DFT results

compound & symmetry & method & result \\
\hline
Mg$_{2}$SbO$_{6}$As & #63 & r²SCAN & shortest As–O bond length 1.66 angstrom; shortest Mg–O bond length 1.92 angstrom; shortest Sb–O bond length 2.11 angstrom \\
NdKTe$_{2}$ & #166 & r²SCAN+rVV10 & shortest Nd–Te bond length 3.18 angstrom; shortest K–Te bond length 3.50 angstrom \\
SnAg$_{2}$Te$_{2}$S & #36 & r²SCAN+rVV10 & shortest Sn–S bond length 2.51 angstrom; shortest Ag–S bond length 2.53 angstrom; shortest Sn–Te bond length 2.71 angstrom \\
SnBa$_{2}$S$_{3}$F$_{2}$ & #62 & r²SCAN & shortest Sn–S bond length 2.35 angstrom; shortest Ba–F bond length 2.67 angstrom \\
Cr$_{2}$C & #58 & r²SCAN & shortest Cr–C bond length 1.99 angstrom \\
PdCa$_{2}$O$_{4}$ & #55 & r²SCAN & shortest Pd–O bond length 2.01 angstrom; shortest Ca–O bond length 2.29 angstrom \\
perovskite TiSmO$_{3}$ & - & r²SCAN+U & shortest Ti–O bond length 2.03 angstrom; shortest Sm–O bond length 2.31 angstrom \\
Nb$_{2}$Te$_{3}$O$_{11}$ & #18 & r²SCAN & shortest Nb–O bond length 1.80 angstrom; shortest Te–O bond length 1.87 angstrom \\
FeNiS$_{4}$ & #14 & r²SCAN & d$_{NN}$(S–S) 2.09 angstrom; shortest Fe–S bond length 2.27 angstrom; shortest Ni–S bond length 2.36 angstrom \\
NiTaAs & #62 & r²SCAN & shortest Ni–As bond length 2.34 angstrom; shortest Ta–As bond length 2.69 angstrom \\
TaCeBa$_{2}$O$_{6}$ & #12 & r²SCAN+U & shortest Ta–O bond length 2.00 angstrom; shortest Ce–O bond length 2.36 angstrom; shortest Ba–O bond length 2.71 angstrom \\
GdRbTe$_{4}$ & #125 & r²SCAN+rVV10 & d$_{NN}$(Te–Te) 2.80 angstrom; shortest Gd–Te bond length 3.22 angstrom; shortest Rb–Te bond length 3.74 angstrom \\
CoP$_{2}$O$_{6}$ & #15 & r²SCAN+U & shortest P–O bond length 1.47 angstrom; shortest Co–O bond length 2.02 angstrom \\
MoMnSr$_{2}$O$_{6}$ & #87 & r²SCAN+U & shortest Mo–O bond length 1.89 angstrom; shortest Mn–O bond length 1.94 angstrom; shortest Sr–O bond length 2.60 angstrom \\
brownmillerite Fe$_{2}$Sr$_{2}$O$_{5}$ & #46 & r²SCAN+U & shortest Fe–O bond length 1.86 angstrom; shortest Sr–O bond length 2.47 angstrom \\
Fe$_{6}$MnBa$_{7}$F$_{34}$ & #12 & r²SCAN+U & shortest Fe–F bond length 1.91 angstrom; shortest Mn–F bond length 2.03 angstrom; shortest Ba–F bond length 2.61 angstrom \\
CrMgCa$_{2}$N$_{4}$ & #31 & r²SCAN & shortest Cr–N bond length 1.70 angstrom; shortest Mg–N bond length 2.02 angstrom; shortest Ca–N bond length 2.25 angstrom \\
Ru$_{6}$Ca$_{4}$O$_{19}$ & #197 & r²SCAN & shortest Ru–O bond length 1.90 angstrom; shortest Ca–O bond length 2.26 angstrom \\
CdSO₄ & Cmcm & r²SCAN & shortest S–O bond length 1.46 angstrom; shortest Cd–O bond length 2.25 angstrom \\
pyrochlore Mn$_{2}$Tl$_{2}$O$_{7}$ & - & r²SCAN+U & shortest Mn–O bond length 1.91 angstrom; shortest Tl–O bond length 2.15 angstrom \\
C$_{4}$H$_{14}$MnN$_{8}$O$_{6}$ & #2 & r²SCAN+rVV10 & shortest O–H bond length 0.98 angstrom; shortest C–H bond length 1.08 angstrom; d$_{NN}$(N–N) 1.27 angstrom; shortest C–N bond length 1.33 angstrom; shortest Mn–O bond length 2.10 angstrom \\
Ir$_{2}$LaO$_{6}$ & #162 & r²SCAN & shortest Ir–O bond length 1.98 angstrom; shortest La–O bond length 2.44 angstrom \\
MgLaB$_{3}$O$_{7}$ & #67 & r²SCAN & shortest B–O bond length 1.40 angstrom; shortest Mg–O bond length 1.97 angstrom; shortest La–O bond length 2.50 angstrom \\
CrAg$_{2}$F$_{5}$ & #71 & r²SCAN+U & shortest Cr–F bond length 1.90 angstrom; shortest Ag–F bond length 2.42 angstrom \\
HgCu$_{2}$GeSeS$_{3}$ & #8 & r²SCAN & shortest Ge–S bond length 2.26 angstrom; shortest Cu–S bond length 2.28 angstrom; shortest Ge–Se bond length 2.38 angstrom; shortest Hg–S bond length 2.57 angstrom \\
Ti$_{2}$SbP & #194 & r²SCAN & shortest Ti–P bond length 2.45 angstrom; shortest Ti–Sb bond length 2.82 angstrom \\
CaSr$_{2}$O$_{3}$ & #70 & r²SCAN & shortest Ca–O bond length 2.46 angstrom; shortest Sr–O bond length 2.50 angstrom \\
MgZnGeO4 & P4122 & r²SCAN & shortest Ge–O bond length 1.86 angstrom; shortest Zn–O bond length 1.96 angstrom; shortest Mg–O bond length 2.03 angstrom \\
spinel Cr$_{2}$CuS$_{4}$ & - & r²SCAN & shortest Cu–S bond length 2.25 angstrom; shortest Cr–S bond length 2.39 angstrom \\
RbCrS$_{2}$O$_{8}$ & #147 & r²SCAN+U & shortest S–O bond length 1.45 angstrom; shortest Cr–O bond length 1.98 angstrom; shortest Rb–O bond length 2.97 angstrom \\
RuAlSr$_{2}$O$_{6}$ & #225 & r²SCAN & shortest Al–O bond length 1.90 angstrom; shortest Ru–O bond length 1.95 angstrom; shortest Sr–O bond length 2.72 angstrom \\
EuCu₂Sb₂ & P4/nmm, no. 129 & r²SCAN & shortest Cu–Sb bond length 2.53 angstrom; shortest Eu–Cu bond length 3.39 angstrom \\